Calculated properties

Sc₃InO (Cmcm, No. 63) | r2SCAN meta-GGA | density of states at the Fermi level 0.61 per eV per atom